First-principles data

amorphous InGaZnO4 (cooled at 3 K/ps), H atom (neighbours Ga at 1.62 Å (which has 3 O), Zn at 1.96 Å (4 O); nearest O at 2.50 and 2.75 Å) at an O vacancy holding one H (charge 0; as H on metal; the missing O was bonded to 1 In, 1 Ga and 2 Zn; nearest metals Ga at 2.0 Å, In at 2.1 Å, Zn at 2.1 Å, Ga at 2.9 Å and Zn at 3.3 Å) by HSE06 on r2SCAN geometries (remark: not checked against measurements; a learned potential made the glass; this form is never the stable one in HSE06) => isotropic hyperfine coupling a$_{iso}$(¹H) 29.6 MHz, principal value of A(¹H) with the smallest magnitude 25.2 MHz, intermediate-magnitude principal value of the ¹H hyperfine tensor 27.4 MHz, strongest principal hyperfine coupling to the hydrogen-1 nucleus 36.2 MHz
zinc-blende GaP in F-43m, vacancy of P next to interstitial H, charge +1, spin 1/2, about Cs symmetry, nucleus: Ga with 4 P at 2.36 Å, 3.86 Å from the atom with the most spin by DD-PBE0 on HSE06 geometries (remark: this charge is never the stable one) => spin-up minus spin-down electron count in the atom's Voronoi cell 0.021 electrons
gaseous Au(PMe3), name: (trimethylphosphine)gold by binary-encounter-Bethe (BEB) theory on G0W0 levels//ωB97X-D3(BJ) (remark: not checked against measurements) => maximum total electron-impact ionization cross section 21.5 Å², electron energy at the ionization cross section maximum 68 eV
second transition state in the aqueous cleavage of the Si-H bond of SiH-H on an edge of a ten-atom cage cut from silicon and capped with H, as on a (100) face (a cluster model of silicon) by OH⁻ with N(CH3)4⁺, 3 further explicit waters, etchant at 1 mol/L, its parts already together, associative path; at this point: Si-H breaks by B3LYP-D4/C-PCM => silicon–hydrogen separation along the bond to the leaving group 2.455 Å, magnitude of the imaginary vibrational frequency 128 cm-1
dimolybdenum carbide in Pbcn, O hopping between interstitial positions by PBEsol on rescaled r2SCAN geometries (remark: not checked against measurements; the lowest interstitial has a host atom off its site, which may take a high barrier to reach; in the undisturbed crystal it would dissolve less, bind to vacancies more strongly and perhaps move faster; reaching this path from the most stable site may cost more) => diffusion barrier along [001] without ZPE correction 0.91 eV, diffusion barrier along [001] with r2SCAN zero-point correction 0.86 eV
the aqueous equilibrium [Zr(OH)4(H2O)2] + H3P2O7⁻ + H⁺ ⇌ [Zr(P2O7)(H2O)6], ligand, in any protonation state: pyrophosphate by r2SCAN-D4/SMD//B3LYP-D4 with 12 explicit outer waters (remark: not checked against measurements, and ωB97M-V/SMD's mean absolute error on binding constants is 2.5 log units; a species often fell apart among outer waters) => log10(K$_{eq}$) at T = 25 °C 11.6
dissociation of adsorbed H$_2$O into adsorbed OH and H on Cl-precovered Rh(211) (5.6 Cl atoms per nm²), in-plane cell area 1.07 nm² by RPBE//rev-vdW-DF2 (remark: not checked against measurements) => reaction energy at infinite separation of the adsorbed species 0.54 eV
amorphous Ta$_2$O$_5$ with 4.7 OH/nm², reaction O-H* + O-Hf(NEtMe)3* → (O)2Hf(NEtMe)2* + HNEtMe (later ligand exchange; following O-H* + Hf(NEtMe)4 → O-Hf(NEtMe)3* + HNEtMe; the grafted Hf is bonded to one O and one OH of the surface), A = 1.27 nm² per surface cell by ωB97M-V//r2SCAN+rVV10 (remark: r2SCAN+rVV10 missed its lab check on barriers; may be largely strain; one patch of a glass that a learned potential made) => highest minimum-to-saddle barrier 0.09 eV, E$_a$,rev (from adsorbed products) 1.43 eV, maximum uphill energy along the full pathway through desorption, from any state to any later one 1.07 eV
Hf-doped BaZrO$_3$ perovskite (2 Hf replacing Zr per 8 f.u.), one quasi-random cell, stress-free, space group Cmcm, pseudocubic axes a ≤ b ≤ c, single domain at 0 K and fixed strain by GGA-PBEsol (remark: the same calculation in r2SCAN+rVV10 missed its lab check; its symmetry isn't settled) => static relative permittivity ε$_r$ (lowest principal value) 47.9, middle principal value of the diagonalised static permittivity tensor 52.5, max. principal static k-value 56.3
cubic diamond (carbon), C self-interstitial paired with a S substitutional, lowest-energy configuration for each charge state by DD-r2SCAN => lowest principal value of the elastic dipole tensor for q = +2, E$_F$ = E$_{VBM}$ (positive = expansive) 27.8 eV, intermediate principal double-force moment of the defect (elastic dipole, positive = expansive), charge +2, Fermi level at the top of the valence band 47.1 eV, highest elastic dipole principal value for the defect with charge +2, Fermi level at the top of the valence band (expansion positive) 71.4 eV
shorted metal-ferroelectric-metal structure of Pca2_1 Hf$_{0.5}$Zr$_{0.5}$O$_2$(001) with Mo(110) as top and bottom electrodes, 8 cation planes, ordered alloy, bcc Mo strained to fit, abrupt single-domain slab, polarization taken from cubic fluorite, bottom to top, O interstitial sitting between cation planes 3 and 4 from the bottom, one per 79 Å², neutral cell by PBEsol with a finer k-mesh on r2SCAN+rVV10 geometries (remark: not checked against measurements) => added-O formation energy with O$_2$ at 0 K as reference, no corrections 1.29 eV
an extra B atom in amorphous TiN, in one cell, at the most stable site, with nearby atoms N 1.49, Ti 2.14, Ti 2.23, Ti 2.33, Ti 2.38, Ti 2.56, Ti 2.73 Å away, without zero-point energy by r2SCAN meta-GGA (remark: not checked against measurements; the glass itself settled at a site, which makes this unsure; a most stable site has a host atom moved to another place, and a lower one may have been missed; a learned potential made the glass) => minimum solution energy over sites, per atom, relative to α-rhombohedral B -0.18 eV
ordered Hf$_{0.5}$Zr$_{0.5}$O$_2$ in Pc, H in an interstitial position paired with a F atom occupying an O lattice site, O site, 1 Hf + 2 Zr neighbours at a mean 2.11 Å, net moment 0 μB at charge +2 and 1 μB at charge +1 by r2SCAN meta-GGA (remark: one charge is never the lowest (negative U); the pair isn't bound at some charges) => mass-weighted lattice relaxation ΔQ between the +2 and +1 charge states 1.69 amu^½ Å, largest atom displacement on changing charge state, +2/+1 0.17 Å
amorphous HfO$_2$ with 6.7 F atoms/nm², O atom (in CHO2; bonded to C, and to Hf of the surface; one of 2 alike) of reacted HCOOH (split into CHO2 (on Hf) and H (on O)), surface coverage 0.84 nm⁻² by r2SCAN ΔSCF on r2SCAN+rVV10 geometries (remark: not checked against measurements; one small patch, and a learned potential made the glass; the surface is metastable, as it has a lower form; other products may be lower) => O 1s XPS chemical shift referenced to the O atom bonded to C in the free HCOOH molecule -1.40 eV, O 1s BE shift, initial-state part (reference: O bonded to C in gas-phase HCOOH) 0.67 eV, core-hole screening part of the O 1s CLS relative to O bonded to C in an isolated HCOOH molecule -2.07 eV
zinc-blende GaAs in F-43m, As on Ga's site next to Te on As's site, charge 0, spin 1/2, about C3v symmetry, nucleus: As with 3 As at 2.51 Å, part of the defect and with the most spin by r2SCAN on HSE06 geometries (remark: the isotropic part lacks core polarization; in a test radical the isotropic part was over 25% off the all-electron value) => isotropic hyperfine coupling to arsenic-75 1014 MHz, ⁷⁵As dipolar hyperfine coupling A$_{dip}$ (A∥ = A$_{iso}$ + 2A_dip) 128 MHz
ZrF$_4$ (β polymorph), ($\bar{1}$11) surface, reaction Zr* + 4 F* + H2(g) → Zr vacancy + ZrHF3(g) + HF(g) at a top Zr atom (originally bonded to 6 F), surface area of 1.80 nm² per cell by RPBE//r2SCAN+rVV10 (remark: r2SCAN+rVV10 missed its lab check on which materials etch) => overall reaction energy per atom removed 2.63 eV
ruthenium aluminide in Pm$\bar{3}$m, Au diffusion via vacancies, initial configuration Au on Al site plus V(Al), ground-state pair has Au shifted to the Ru site by PBEsol on r2SCAN geometries (remark: not checked against measurements; a structure wasn't relaxed in its final electronic state; the lowest pair isn't fully relaxed; a lower, disordered structure isn't counted; the vacancy wasn't relaxed in its final electronic state) => vacancy–solute binding energy, positive for attraction 0.44 eV
amorphous ternary oxide containing indium and gallium in a mole ratio of 1 to 5, O atom (neighbours Ga at 1.78 Å (which has 4 O), Ga at 1.79 Å (4 O)), quenched sample no. 6, free of defects, convolved with a 1 eV broadening function, energies calibrated on the observed peak of ZnO by r2SCAN with half a core hole (remark: such values missed their lab check; a learned potential made the glass) => O K-edge absorption threshold (taken at a cross-section of 0.25 Mb) 531.90 eV, O K-edge XAS centroid (528–548 eV) 538.79 eV, energy of the 1st of 3 peaks in the oxygen K-edge X-ray absorption spectrum 534.9 eV, absorption peak position E$_{peak}$ at the O K edge (peak 2 of 3) 538.5 eV, energy of the 3rd of 3 peaks in the O K-edge XAS spectrum 543.5 eV
4H-SiC(0001) surface with each topmost Si atom terminated by one OH group, band of the antisymmetric C-H stretch of CH3 bonded to N (the higher in wavenumber of 2 such; 4 modes per cell) at the reacting site after the step O-H* + Hf(NMe2)4 → O-Hf(NMe2)3* + HNMe2, in-plane cell area of 1.0 nm² by r2SCAN+rVV10 (remark: an idealized termination; the product may have lower forms) => intensity-weighted mean harmonic frequency 3076 cm-1, 0→1 transition wavenumber (Morse oscillator estimate) 2945 cm-1, harmonic wavenumber after deuteration (H → D) 2275 cm-1
NH$_2$ on Cp-precovered Ir(111) (1.9 Cp/nm²), in-plane cell area 1.61 nm² by r2SCAN+rVV10//rev-vdW-DF2 (remark: the same calculation in rev-vdW-DF2 missed its lab check on clean surfaces; the layer rearranges into a lower form than its reference; the clean surface's cell may differ in width) => ΔE$_{ads}$ relative to the clean surface (positive = weaker adsorption) 0.31 eV
(0001) surface of fluorinated α-Al$_2$O$_3$, 15.3 bridging fluorine atoms per nm², with a further 5.8 HF per nm² adsorbed, surface area of 1.37 nm² per cell by r2SCAN+rVV10 (remark: a rebuilt layer, which a real surface needn't reach; from a provisional projection) => mean H-O ICOHP for added H bonded to 1 O -8.97 eV, mean H-O bond order (ICOBI) for added H bonded to 1 O 0.71
BiSbTe$_3$ in P2/m, W atom occupying a Sb lattice site, ordered alloy by r2SCAN+rVV10 (remark: this charge state isn't settled) => net atomic charge of W from Bader analysis, defect charge state +2 0.99 e
the transition state of the gas-phase silylation MoH2(EtCp)2 + SiH4 → MoH2(EtCp)(SiH3) + EtCpH, singlet path; EtCpH: 1-ethylcyclopentadiene by ωB97X-D3(BJ) => r(Mo–C) for the bond being broken 2.18 Å, bond order (Mayer) of the Mo–C bond undergoing cleavage 1.81, r(H–Si) for the bond being broken 2.11 Å, bond order (Mayer) of the H–Si bond undergoing cleavage 0.18, forming Mo–Si bond length 2.47 Å, Mayer bond order (MBO) of the Mo–Si bond being formed 0.87
tetragonal ZrO$_2$ in P42/nmc with Y at 3.12% and Gd at 3.12% of the cation sites and O vacancies at 1.56% of the O sites for charge neutrality, fully relaxed, single Zr$_{30}$YGdO$_{63}$ SQS by DFT-LDA (remark: the same calculation in r2SCAN+rVV10 missed its lab check) => relative energy (polar Pca2_1 phase = 0) -22.2 meV per formula unit
reaction Cu(hfac)2(g) + 2 Al(CH3CH(CH2)CH3)3(g) → CuAl2(s) + 3/2 CF3CHCHC(CF3)O(g) + 6 CH3C(CH2)CH3(g) + 5/2 CO(g) + H2(g) + 3 HF(g), hfac: hexafluoroacetylacetonate by ωB97M-V with measured sublimation enthalpies and rev-vdW-DF2's formation energy of the solid (remark: this method missed its lab check) => ΔH$_{rxn}$(298 K) 3.54 eV
bilayer of GaSe-type Ga2SSe (S-Ga-Ga-Se from the bottom) in AbbA BccB stacking, bottom-up stacking notation, uppercase anions by HSE06-D3(BJ) on r2SCAN+rVV10 geometries (remark: not checked against measurements) => electrostatic potential of the top vacuum region relative to the bottom one 412.4 mV
baddeleyite (zirconia), Tc atom occupying a Zr lattice site, charge -1, spin 1, about C1 symmetry, nucleus: Zr with 7 O at 2.06 to 2.28 Å, 3.34 Å from the atom with the most spin by HSE06 hybrid DFT (remark: hardly checked against measurements for such a metal; the isotropic part is numerically unsure by about 3 MHz; the isotropic part lacks core polarization) => ⁹¹Zr isotropic hyperfine coupling constant -4.24 MHz
magnesium oxide in Fm$\bar{3}$m, Mg vacancy paired with a Ti atom occupying a Mg lattice site, charge -1, spin 1/2, about Cs symmetry, nucleus: Mg with 6 O at 2.09 to 2.12 Å, 3.04 Å from the atom with the most spin, mean of 2 alike by HSE06 hybrid DFT (remark: the isotropic part lacks core polarization) => ²⁵Mg A-tensor eigenvalue closest to zero -0.19 MHz, principal value of A(²⁵Mg) with the second-largest magnitude -0.19 MHz, ²⁵Mg principal hyperfine coupling constant of largest magnitude -0.66 MHz
cubic boron arsenide, H in an interstitial position paired with an As-on-B antisite defect, charge -1, C3v symmetry, local vibrational mode: the highest of 2, mainly a stretch of As-H by r2SCAN meta-GGA (remark: the neighbours' giving way would lower it by roughly 2%) => anharmonic fundamental wavenumber without mode coupling 1785 cm-1, anharmonic v = 0 → 2 transition wavenumber 3506 cm-1, anharmonic fundamental ν$_{01}$ after H → D isotopic substitution 1281 cm-1, anharmonic H/D frequency ratio 1.393, anharmonic frequency shift relative to the harmonic value -3.8 %
dissociation of adsorbed CHC into adsorbed C2 and H on O-precovered Ru(10$\bar{1}$5) (8.9 O atoms per nm²), in-plane cell area 1.35 nm² by r2SCAN+rVV10//rev-vdW-DF2 (remark: the same calculation in rev-vdW-DF2 missed its lab check on clean surfaces' barriers; the layer rearranges into a higher form than its reference, and a lower one may exist; the search may have missed a lower arrangement of the layer) => activation barrier relative to the adsorbed reactant 0.85 eV, reverse E$_a$ relative to isolated adsorbed products 0.21 eV, ΔΔE_TS (covered − clean, each vs. gas phase) 1.52 eV
perovskite cell of 8 CaTiO$_3$ units with co-substitution of 2 Ca by Sr and 2 Ti by Zr, one SQS, stress-free, space group Cc by r2SCAN+rVV10 (remark: not checked against measurements) => average distance from Sr to its bonded neighbors 2.663 Å, smallest nearest-neighbor distance around Sr 2.548 Å, Sr effective coordination number 9.6, maximum Sr displacement from the ideal position 0.21 Å, average distance from Ca to its bonded neighbors 2.475 Å, smallest nearest-neighbor distance around Ca 2.304 Å
Si$_3$H$_8$* → SiH$_3$SiH$_2$SiH$_2$* + H* on the Si-terminated NbSi$_2$(10$\bar{1}$2) surface with 7.8 CH$_3$/nm² preadsorbed, in-plane cell area 1.53 nm² by optB88-vdW//rev-vdW-DF2 (remark: the same calculation in rev-vdW-DF2 missed its lab check on clean surfaces' barriers; the surface itself rearranges; it may split as it lands; may include a further rebuilding of the surface; getting through the layer probably has a higher barrier) => activation barrier relative to the adsorbed reactant 0.25 eV